First-principles data

crystal & space group & case & functional & cell volume per atom [Å^3/atom] \\
\hline
Pt$_3$Si$_4$Ti & #6 & at 1.5 GPa & PBE & 15.4 \\